First-principles data

Ta2Co2Ir3Rh [Fmmm] by DFT (PBEsol) => Debye temperature ΘD from the average sound velocity 448.7 K